DFT results

According to HSE06-D3//r2SCAN+rVV10, trimethyl(pyrrolidino)silane adsorbed on hydroxylated monoclinic HfO2(-111), with 2.3 terminal OH and 2.3 bridging OH per nm² (molecular adsorption, coverage 0.76 nm⁻²) (remark: not checked against measurements) has an adsorption energy (negative if bound) of -1.45 eV.
At the ωB97M-V//ωB97X-D3(BJ) level, gaseous CrOF3 (name: trifluorooxochromium) (remark: not checked against measurements; the double hybrid and the other functionals disagree) shows a vertical electron affinity EA_v of 3.40 eV, an adiabatic electron affinity E<sub>ea</sub> of 4.07 eV and an anion vertical detachment energy of 4.71 eV.
According to transition-state theory with Eckart tunneling on ωB97M-V//ωB97X-D3(BJ), the protolytic elimination of H<sub>2</sub> from SiH<sub>3</sub>N(CH<sub>3</sub>)<sub>2</sub> + HCl to form SiH<sub>2</sub>ClN(CH<sub>3</sub>)<sub>2</sub> in the gas phase (remark: this method missed its lab check on rates) has a common logarithm of the high-pressure limiting rate coefficient in cm³ molecule⁻¹ s⁻¹ at 100 °C of -29.6, a common logarithm of the high-pressure limiting rate coefficient in cm³ molecule⁻¹ s⁻¹ at 200 °C of -26.2, a common logarithm of the high-pressure limiting rate coefficient in cm³ molecule⁻¹ s⁻¹ at 300 °C of -23.9 and a common logarithm of the high-pressure limiting rate coefficient in cm³ molecule⁻¹ s⁻¹ at 400 °C of -22.3.
At the ωB97M-V/C-PCM//B3LYP-D4 level, the aqueous cleavage of the Si-F bond of Si(OSiH3)3-F (a cluster model of fluorinated SiO2) by H3PO4 (3 further explicit waters, etchant at 1 mol/L, associative path) (remark: this method missed its lab check; in ωB97M-V/SMD it lies below a neighboring minimum, so is no barrier from that side) shows a Gibbs free energy change at 25 °C from the separated reactants to transition state 1 (Si-O bond-forming step) of 48.1 kJ/mol.
According to PBEsol ΔSCF on r2SCAN+rVV10 geometries, a C atom (in C5H13O2Si; bonded to 2 H and 2 C) of the adsorbed product of the step N-H* + Si(nPr)(OMe)3 → N-Si(nPr)(OMe)2* + MeOH on β-Si<sub>3</sub>N<sub>4</sub> (0001) facet functionalized with NH<sub>2</sub> at 6.0/nm² and NH at 6.0/nm² (adsorbate coverage of 0.67 per nm²) (remark: its lab check passed, but had no case like this; the product may have lower forms) has a C 1s BE (vs. E<sub>vac</sub> of the adsorbate-free surface, one-point calibration to experiment) of 289.26 eV.
At the r2SCAN ΔSCF on r2SCAN+rVV10 geometries level, a surface Al atom (bonded to 5 O, and to S of the adsorbate; 0.8 Å below the adsorbate-free surface's top heavy atom) beside the adsorbed product of the step OH* + EtSH → SEt* + H2O on hydroxylated α-Al<sub>2</sub>O<sub>3</sub>(0001) (15.3 bridging OH/nm²) (adsorbate coverage of 0.73 per nm²) (remark: its lab check passed, but had no case like this; the product may have lower forms) shows an Al 2p3/2 core-level shift with respect to the substrate line of 0.19 eV, an initial-state Al 2p3/2 chemical shift referenced to the substrate signal of 0.29 eV and a final-state contribution to the Al 2p3/2 core-level shift relative to the substrate peak of -0.10 eV.
At the r2SCAN+rVV10 level, Ga vacancy (V_Ga) in an unsupported GaTe monolayer (remark: such values missed their lab check) shows a transition level ε(-2/-1) measured from the VBM of 2.41 eV, a transition level ε(-2/-1) measured down from the CBM of -0.56 eV and a position of the -1/-2 defect transition level relative to E<sub>vac</sub> of -3.13 eV.
At the harmonic transition-state theory on rev-vdW-DF2 level, the elementary step CF<sub>2</sub>* + * → CF* + F* on Co(0001) (remark: this method missed its lab check on barriers) shows a log10(k<sub>1</sub>/s⁻¹), forward step, T = 200 °C of 10.8, a log10(k<sub>1</sub>/s⁻¹), forward step, T = 300 °C of 11.1, a log10(k<sub>1</sub>/s⁻¹), forward step, T = 400 °C of 11.4 and a log10 of the reverse rate constant in s⁻¹ at 300 °C, per site at unit coverages of 0.1.
According to optB88-vdW//r2SCAN+rVV10, the reaction [C6H5S]* + Hf(NMe2)4 → NMe2* + [C6H5S]Hf(NMe2)3 (Hf(NMe2)4 = tetrakis(dimethylamido)hafnium) at a full inhibitor layer of benzenethiol (bound by PhSH → C6H5S* + ½ H2; 5.4 per nm²), less one molecule per cell, on clean copper (111) surface (supercell area of 1.48 nm²) (remark: not checked against measurements; a higher saddle may lie on the way; an inhibitor lifts off the surface, over an unknown barrier; from a constrained structure, not a true saddle) has a ΔE<sub>TS</sub> (vs. separated reactants) of 1.13 eV and an activation energy from the adsorbed state of 1.96 eV.
According to B3LYP-D4/C-PCM, the second transition state in the aqueous cleavage of the Si-O bond of Si(OSiH3)2(OH)-OSiH3 (a cluster model of SiO2) by water (helped by ethylenediamine) (3 further explicit waters, etchant at 1 mol/L, associative path; at this point: H transfer) has a Si(central)–O(leaving) bond length of 1.762 Å and an imaginary frequency (absolute value) of 576 cm^-1.
At the LC-ωPBE-D3(BJ)/SMD//B3LYP-D4 level, the aqueous cleavage of the Si-N bond of Si(NHSiH3)2F-NHSiH3 (a cluster model of silicon nitride) by H2O2 (keeping its O-O bond) (with 3 extra explicit water molecules and 1 M etchant, via an associative route) (remark: this method missed its lab check; in ωB97M-V/SMD it lies below a neighboring minimum, so is no barrier from that side) shows a relative Gibbs energy of TS1 (Si-O bond forming and H transfer, 25 °C, separated reactants taken as zero) of 60.6 kJ/mol and a Gibbs free energy of the second transition state (H transfer) relative to the separated reactants at 25 °C of 61.6 kJ/mol.
According to RPBE//rev-vdW-DF2, the reaction Ru(hfac)2(CO)2* + O* → Ru(hfac)(CO)2* + CF3C(O)2CHC(CF3)O* on Ru(0001) (hfac: hexafluoroacetylacetonate) (remark: only an estimate, as no saddle converged) has an activation barrier with respect to the separately adsorbed reactants of 0.94 eV.
At the r²SCAN level, an N(Ga)2(Al) dangling-bond defect near the interfaces of Si<sub>3</sub>N<sub>4</sub> with the polar faces of Al<sub>0.25</sub>Ga<sub>0.75</sub>N (1.0 Å into the Al0.25Ga0.75N from interface 2, the N face, (000-1), of Al0.25Ga0.75N against Si3N4, total charge 0, reaction: N• + H2 → N-H + H) (remark: one path at one site in one model; the bonds that change differ from those named; the released atom ends up bonded, not free; an end point may not be fully relaxed; more than one step, with one saddle converged; the path dips below its end; not checked against measurements) shows a reverse barrier of 0.59 eV.
According to HSE06 on r2SCAN geometries, an O atom (bonded to 2 In and 1 Zn at 1.95 to 2.13 Å) in low-density amorphous InGaZnO<sub>4</sub> (5.24 g/cm³) (no defects, quench #8) (remark: such values missed their lab check; a learned potential made the glass) has a ¹⁷O quadrupolar coupling constant C_Q of 5.21 MHz.
According to r2SCAN-D4//ωB97X-D3(BJ), gaseous SiH2(nPr) (name: dihydrido(propyl)silicon) (remark: not checked against measurements) has an IE_v of 8.06 eV, an IE_ad of 7.05 eV, a vertical electron affinity EA_v of 0.55 eV and an anion vertical detachment energy of 1.54 eV.
According to r2SCAN + spin-orbit coupling + Boltzmann transport with a constant relaxation time, YNiGa<sub>4</sub> in Cmcm (structure optimized with r2SCAN, axes chosen so that b > c > a) (remark: the same calculation in r2SCAN missed its lab check on Hall coefficients for a constant mean free path) has an initial slope dρ_H/dB of the ordinary Hall resistivity for B ∥ a at 295 K (negative if electron-like) of 1.46 ×10⁻¹⁰ m³/C, an ordinary low-field Hall coefficient R<sub>H</sub> for B ∥ b at 295 K (negative for electrons) of 2.11 ×10⁻¹⁰ m³/C, an initial slope dρ_H/dB of the ordinary Hall resistivity at 295 K for B ∥ c (negative if electron-like) of 2.28 ×10⁻¹⁰ m³/C and an orientationally averaged weak-field ordinary Hall coefficient at 295 K of 1.95 ×10⁻¹⁰ m³/C.
At the ωB97M-V//ωB97X-D3(BJ) level, the gas-phase fragmentation of Ge<sub>2</sub>H<sub>6</sub>⁺ to H⁺ and neutral GeH<sub>2</sub>(GeH<sub>3</sub>) (remark: not checked against measurements) shows a dissociation energy (T = 0 K) of 7.67 eV.
At the DD-RSH-CAM level, a Zr atom occupying a Mg lattice site in ordered Mg<sub>0.125</sub>Zn<sub>0.875</sub>Se in F-43m (alloy with an ordered atomic arrangement) shows a 0–0 transition energy for hole capture starting from charge state +1 of 1.73 eV, an E<sub>rel</sub> (h⁺ capture at q = +1) of 0.33 eV, a mean energy of the phonons coupled to hole capture by a centre of charge +1 of 26 meV, a lower bound on the Huang–Rhys factor S for hole capture in charge state +1 of 12.6, a ΔE<sub>b</sub> (classical, nonradiative hole capture, q = +1) of 1.51 eV and a photoluminescence peak energy for radiative recombination of a valence-band hole with the defect in charge state +1 of 1.41 eV.
According to r²SCAN, an O atom (bonded to 3 In at 2.13 to 2.21 Å) in amorphous In-Ga-Zn-O (In:Ga:Zn = 4:1:1) (no defects, quench #1) (remark: such values missed their lab check; a learned potential made the glass) has a ¹⁷O quadrupolar coupling constant C_Q of 3.47 MHz and a η<sub>Q</sub> of 0.65.
According to PBE0-D3(BJ) on r2SCAN+rVV10 geometries, the reaction P-O + H2O → P-OH + H-O of one molecule with one P-O bond in borophosphosilicate glass with a 3:2:14 molar ratio of boron to phosphorus to silicon (model composition Si<sub>28</sub>B<sub>6</sub>P<sub>4</sub>O<sub>75</sub>) (one site chosen for a low-lying TS, bond length 1.58 Å, attacked P neighbors: 4 O, leaving O neighbors: 1 P + 1 Si, P–O–Si angle: 131°) (remark: barely checked against measurements; the glass is a bond-switching model; other bonds change too; probably about 0.2 eV too low, to judge by coupled cluster on molecules; the highest of 3 saddles; the H passes by way of another atom; a higher saddle may lie on the way) has a relative TS energy ΔE<sub>TS</sub> (w.r.t. the gas-phase reactant and guest-free glass) of 0.78 eV.
According to CCSD(T)//PBE0-D3(BJ), the gas-phase reaction Sn(tBu)Cl3 → SnHCl3 + Me2C=CH2 (remark: not checked against measurements) has a one-step activation enthalpy at 298 K of 322.1 kJ/mol.
According to HSEsol, a C atom occupying a N lattice site in sinoite (Si<sub>2</sub>N<sub>2</sub>O) (lowest-energy structure taken separately for each charge) (remark: not checked against measurements) has a lowest eigenvalue of the elastic dipole tensor in charge state +1, with the Fermi level at the VBM (positive for lattice expansion) of -0.6 eV, an intermediate principal component of the defect elastic dipole in charge state +1, Fermi energy at the valence-band maximum, positive for a defect that expands the host of 1.0 eV and a P<sub>max</sub>(q = +1, E<sub>F</sub> = E<sub>VBM</sub>), largest eigenvalue of the elastic dipole tensor (positive = expansion) of 5.3 eV.
At the a collision-limit estimate on r2SCAN-D4//PBE0-D3(BJ) with Lindemann falloff level, the gas-phase reaction Al(CH3O)I2 → Al(CH3O)I + I (remark: not checked against measurements) shows a log10(k<sub>max</sub> / s⁻¹) at 300 °C in 100 Pa N<sub>2</sub>, with k<sub>max</sub> an upper bound on the rate constant of -12.6.
At the r2SCAN + Boltzmann transport with a constant relaxation time level, Al<sub>8</sub>Mo<sub>3</sub> in C2/m (crystal structure from r2SCAN, cell edges b, a, c in order of increasing length) (remark: this method missed its lab check on Hall coefficients for a constant mean free path; its Fermi surface is small, so slight doping could change this greatly; it has a gap, or nearly one, in some functional, so may be no metal; a component's sign depends on the scattering that is assumed) shows an orientationally averaged weak-field ordinary Hall coefficient at 295 K of -696 ×10⁻¹⁰ m³/C.
According to rev-vdW-DF2, the reaction SiH2I2* → SiHI2* + H* on Si-terminated tetragonal MoSi2(112) precovered with 16.9 Si per nm² (1.24 nm² cell) (remark: not checked against measurements; the surface itself rearranges; the layer rearranges into a lower form than its reference; the layer has a lower arrangement that the search missed) has a reaction energy with each species adsorbed separately of -1.38 eV.
According to r2SCAN-D4/SMD//B3LYP-D4, Si–Sn bond oxidation in SiH<sub>2</sub>(OH)-SnH<sub>3</sub> (SiGeSn model cluster) by aqueous HO<sub>2</sub>⁻ (3 additional explicit water molecules, 1 M etchant, stepwise oxidation) (remark: this method missed its lab check) has a Gibbs free energy of association of the separated reactants into the reactant complex at 25 °C of -19.0 kJ/mol, a Gibbs free energy change at 25 °C from the separated reactants to transition state 1 (Si-O bond-forming step) of 16.9 kJ/mol, a G<sub>rel</sub> of the 1st intermediate (adduct, T = 25 °C, referenced to separated reactants) of -10.0 kJ/mol, a ΔG(isolated reactants → transition state 2) for cleavage of the Si–Sn bond at 25 °C of -7.0 kJ/mol, a Gibbs free energy of the second intermediate (bond cleaved, new group on the central atom) relative to the separated reactants at 25 °C of -52.6 kJ/mol and a Gibbs energy of the third transition state relative to the separated reactants (Sn-O forms and O-O breaks, 25 °C) of -42.6 kJ/mol.
According to r2SCAN+rVV10, the reaction O-Mg(C5H5)* + H2O + H2O → O-Mg(OH)* + CpH + H2O (co-reactant's ligand exchange; following O-H* + MgCp2 → O-Mg(C5H5)* + CpH; the grafted Mg is bonded to one O and one OH of the surface) on α-cristobalite SiO<sub>2</sub>(101) with 4.9 Q3 silanols (single Si-OH) per nm² (surface supercell of 1.63 nm²) has a length of the longest of 5 scissile Mg–C bonds in the TS geometry of 3.04 Å and a lower bound on the imaginary mode frequency at the first-order saddle point of 885 cm^-1.
According to a collision-limit estimate on PBE0-D3(BJ), the gas-phase reaction InH3(OMe2) → InH3 + Me2O (remark: not checked against measurements) has a log10 of an upper bound on the high-pressure rate constant in s⁻¹ at 200 °C of 10.5, a log10 of an upper bound on the high-pressure rate constant in s⁻¹ at 300 °C of 11.5 and a log10 of an upper bound on the high-pressure rate constant in s⁻¹ at 400 °C of 12.2.
According to scalar-relativistic PBE0, a two-atom system of uncharged Be and S in free space (lowest state identified, spin-unrestricted SCF) (remark: unlike r2SCAN's) has a net number of unpaired electrons at 0.07 Å of 0.00.
At the optB88-vdW//rev-vdW-DF2 level, Al(N(CH3)2)F2 adsorbed on Al-terminated RuAl(100) (remark: the same calculation in rev-vdW-DF2 missed its lab check) shows an adsorption energy E<sub>ads</sub> (negative = bound) of -3.04 eV and a formation energy referenced to solid Al and gas-phase CH<sub>4</sub>, NH<sub>3</sub>, HF and H<sub>2</sub> of -4.37 eV.
At the ωB97X-D3(BJ) level, gaseous Se(NMe2)(OH)⁻ (doublet, anion of: (dimethylamido)(hydroxo)selenium) shows a d(Se–N) of 1.974 Å, a d(Se–O) of 2.096 Å and an angle N-Se-O of 153 °.
According to B2GP-PLYP-D3(BJ)//ωB97X-D3(BJ), the gas-phase dissociative electron attachment e⁻ + Mo(NtBu)(OH) → Mo(NtBu)⁻ + OH (remark: not checked against measurements; spin-contaminated) has a thermochemical threshold at 0 K of 4.50 eV.